Calculations on ZnHg3S3Se (R3m) with PBEsol yield a mean atomic volume of 24.7 Å³ per atom.
With r2SCAN, we obtain for the Ta-Mo-Ni compound Ta2Mo3Ni (R-3m) a density of electronic states g(E) within roughly 0.2 eV on either side of the Fermi level of 1.198 states/eV per atom, an unscreened plasma energy averaged over polarisation directions of 3.891 eV, an ab-plane unscreened plasma frequency of 4.084 eV, a Drude ħω_p (c-axis component) of 3.472 eV, a bulk resistivity × MFP, directional mean of 9.585 10⁻¹⁶ Ω m² and an ab-plane ρ × λ of 9.091 10⁻¹⁶ Ω m².